Simulation summary

| Compound | Symmetry | Case | Method | Remark | Substitution energy E_sub [eV] |
|---|---|---|---|---|---|
| rhombohedral NaLiNb2O6 | R3 | point defect N_O (3-fold site), 1 in 24 | SevenNet-0 (machine-learned potential) | - | 4.91 |
| trigonal Ge3As4 | P31c | point defect S_As (site 2 of 4), 1 in 16 | PBEsol | - | -0.13 |
| tetragonal SrTiO3 (strontium titanate) | P4/mmm | point defect Y_Sr, under +1% of biaxial strain in the (001) plane, 1 in 6 | RPBE | doubtful: it includes the strain energy of another functional's geometry | -0.26 |
| SrGe2 | P-3m1 | La substituting for Sr, 1 in 9 | PBEsol | doubtful: it includes the strain energy of another functional's geometry | -0.27 |
| CdHg4Se4Te | Imm2 | Sb substituting for Hg (site 4 of 4), 1 in 12 | PET-OMat-S (machine-learned potential) | - | 0.66 |
| monoclinic MoSi5C6 | Cm | point defect P_C (site 6 of 6), 1 in 18 | PBEsol | - | -0.52 |
| trigonal Ga4N3P | P3m1 | point defect Zn_Ga (site 2 of 4), 1 in 16 | PBEsol | - | 0.03 |
| trigonal Sc2Ge2Te5 | P-3m1 | point defect S_Te (next to 6 Ge), 1 in 20 | rev-vdW-DF2 | doubtful: the reference from which the result counts may be unsound | -0.31 |